DFT results

* the gas-phase ion-pair formation e⁻ + Sn(OtBu)3 → Sn(OtBu)2⁻ + OtBu⁺ (rearranged) + e⁻: r2SCAN-D4//ωB97X-D3(BJ) (remark: not checked against measurements) thermodynamic threshold (T = 0 K) 6.66 eV
* gas-phase reaction SiH3N(C(CH3)(NCH(CH3)2))(CH(CH3)2) → SiH3N(C(CH3)(NCH(CH3)2))(CHCH3) + CH3: a collision-limit estimate on CCSD(T)//PBE0-D3(BJ) with Lindemann falloff (remark: not checked against measurements) log k upper limit (base 10, k in s⁻¹) at 300 °C and 100 Pa N2 -9.8
* InGaZnO4 (amorphous, quench rate = 270 K/ps), In atom (bonded to 5 O; 3.93 Å from the defect) at an O vacancy (charge +2; the missing O was bonded to 2 In and 1 Zn; nearest metals Zn at 2.0 Å, In at 2.5 Å, In at 2.6 Å, Zn at 2.8 Å and Zn at 3.0 Å): r²SCAN (remark: such values missed their lab check, which had only other elements; a learned potential made the glass; includes a lasting rearrangement of the glass) ¹¹⁵In quadrupolar coupling constant C_Q -206 MHz, quadrupolar asymmetry parameter ηQ 0.85
* Ru (P63/mmc, no. 194), isolated [10-10] nanowire with a diameter of 0.86 nm, made, periodic cell containing 20 atoms: PBEsol on rescaled r2SCAN geometries (remark: not checked against measurements) energy per atom relative to the bulk crystal at 0 K 1.461 eV/atom, (E − E_bulk)/A at 0 K (A the nominal surface area) 3.75 J m⁻²